With PET-OMat-S+D3(BJ) (machine-learned potential), we obtain for SSeSn (No. 12) (+2% uniaxial strain along [010], other dimensions held) an energy relative to the unstrained structure of 3.394 meV per atom and a σ_uniaxial (tensile > 0) of 2.132 GPa. With GGA-PBE, we obtain for BiSeCl (Pnma) (+2.25% shear strain between [010] and [001]) an average electron effective mass of 0.33 m0.